Compound & Space group & System & Method & Remark & Result \\
\hline
amorphous InGaZnO4 of low density (4.75 g/cm³) & - & O atom (neighbours Zn at 1.90 Å (which has 4 O), Zn at 1.91 Å (3 O), In at 2.03 Å (6 O); 2.78 Å from the defect) at interstitial H (charge -1; as H on metal; nearest metals Zn at 1.7 Å, In at 1.9 Å, In at 3.4 Å, Zn at 3.5 Å and Ga at 3.5 Å) & HSE06 ΔSCF on r2SCAN geometries & not checked against measurements; a learned potential made the glass; usually not the lowest form at this charge; includes a lasting rearrangement of the glass; without the cell's charged background, about 0.2 eV higher per unit of positive charge & O 1s core-level binding energy shift relative to the O average in the defect-free film -1.35 eV \\
α-quartz O2Si & P3_221 & F(O), charge -1, atom: O with 2 Si at 1.59 to 1.74 Å, 2.4 Å from the defect & r2SCAN ΔSCF & such values missed their lab check & O 1s core-level binding energy shift from the defect-free crystal -2.25 eV; O 1s BE shift due to initial-state effects, relative to the perfect lattice -1.86 eV; final-state contribution to the O 1s core-level shift relative to the perfect crystal -0.39 eV \\
a-InGaZnO (In:Ga:Zn = 1:3:2) & - & O atom (neighbours Ga at 1.85 Å (which has 4 O), Zn at 2.05 Å (5 O), In at 2.19 Å (4 O), In at 2.39 Å (6 O); 2.62 Å from the defect) at interstitial H (charge -1; as H on metal; nearest metals In at 1.8 Å, Zn at 2.0 Å, In at 2.8 Å, Ga at 2.9 Å and Zn at 3.2 Å) & HSE06 ΔSCF on r2SCAN geometries & not checked against measurements; a learned potential made the glass; usually not the lowest form at this charge; without the cell's charged background, about 0.2 eV higher per unit of positive charge & O 1s core-level binding energy shift relative to the O average in the defect-free film -0.46 eV \\
amorphous In-Ga-Zn oxide (In:Ga:Zn = 1:2:1) & - & O atom (neighbours Ga at 1.84 Å (which has 4 O), Ga at 1.86 Å (4 O), Zn at 1.90 Å (4 O); 2.65 Å from the defect) at an O vacancy holding one H (charge +1; as H on metal; the missing O was bonded to 3 Ga; nearest metals Ga at 1.7 Å, Ga at 2.7 Å, Zn at 3.2 Å, Ga at 3.3 Å and Zn at 3.5 Å) & LAK ΔSCF on r2SCAN geometries & not checked against measurements; a learned potential made the glass; without the cell's charged background, about 0.2 eV higher per unit of positive charge & O 1s core-level binding energy shift relative to the O average in the defect-free film 0.54 eV \\